Calculated properties

With DFT (r2SCAN), we obtain for substitutional Ti on Si sites at the (112)[1-10] symmetric tilt grain boundary of C11b-MoSi2 (most stable solute configuration, Γ = 1/0.82 atoms/nm²) a distance from the Ti solute to the nearest Si atom of 2.55 Å, a distance from the Ti solute to the nearest Mo atom of 2.70 Å, a net Bader charge of the Ti solute of 1.34 e and a site volume of the Ti solute from Voronoi tessellation of 17.1 Å³.

Calculations on Ti substituting for W at the (211) twin boundary in C11b WSi2 (most stable solute configuration, Γ = 1/0.85 atoms/nm²) with DFT (r2SCAN) yield a distance from the Ti solute to the nearest Si atom of 2.45 Å, a distance from the Ti solute to the nearest W atom of 3.30 Å, a net Bader charge of the Ti solute of 1.21 e and a site volume of the Ti solute from Voronoi tessellation of 14.2 Å³.